First-principles data

formula & symmetry & system & functional & remark & result \\
\hline
moly disilicide & I4/mmm & C11b-type structure, isotropic in-plane tensile strain in (100), perpendicular lattice spacing optimized & r2SCAN & past the first instability in r2SCAN & normal stress σ along the in-plane [010] direction at the highest point of the stress-strain curve (σ > 0 in tension) 32.0 GPa; normal stress σ acting in the plane at 90° to [010], at the highest point of the stress-strain curve (σ > 0 in tension) 31.7 GPa; shortest interatomic distance d(Mo–Si) at the highest stress for pairs that were neighbours before straining 2.71 angstrom; longest Mo-Si distance at maximum stress among pairs that are neighbours in the undeformed lattice 3.02 angstrom; shortest Si–Si bond length at peak stress among bonds present in the unstrained crystal 2.72 angstrom; d$_{max}$(Si–Si) at peak stress over the neighbour pairs of the undeformed lattice 2.87 angstrom \\
Si & Fd-3m & in uniaxial strain normal to (110), lateral lattice held & r2SCAN & - & normal stress σ along the in-plane [001] direction at the highest point of the stress-strain curve (σ > 0 in tension) 7.28 GPa; normal stress σ acting in the plane at 90° to [001], at the highest point of the stress-strain curve (σ > 0 in tension) 2.84 GPa; shortest Si–Si bond length at peak stress among bonds present in the unstrained crystal 2.39 angstrom; d$_{max}$(Si–Si) at peak stress over the neighbour pairs of the undeformed lattice 2.76 angstrom \\
molybdenum & Im$\bar{3}$m & uniaxial strain ⊥ (110), zero transverse strain & r2SCAN & past the first instability in r2SCAN & normal stress σ along the in-plane [001] direction at the highest point of the stress-strain curve (σ > 0 in tension) 21.5 GPa; normal stress σ acting in the plane at 90° to [001], at the highest point of the stress-strain curve (σ > 0 in tension) 27.5 GPa; shortest Mo–Mo bond length at peak stress among bonds present in the unstrained crystal 2.73 angstrom; d$_{max}$(Mo–Mo) at peak stress over the neighbour pairs of the undeformed lattice 3.60 angstrom \\
aluminium nitride & P6$_{3}$mc & B4 structure, biaxial tension with ε$_{xx}$ = ε$_{yy}$ and σ$_{zz}$ = 0, z ⊥ (10$\bar{1}$0) & r2SCAN & - & normal stress σ along the in-plane [$\bar{1}$2$\bar{1}$0] direction at the highest point of the stress-strain curve (σ > 0 in tension) 40.2 GPa; normal stress σ acting in the plane at 90° to [$\bar{1}$2$\bar{1}$0], at the highest point of the stress-strain curve (σ > 0 in tension) 41.1 GPa; shortest interatomic distance d(Al–N) at the highest stress for pairs that were neighbours before straining 1.9 angstrom; longest Al-N distance at maximum stress among pairs that are neighbours in the undeformed lattice 2.24 angstrom \\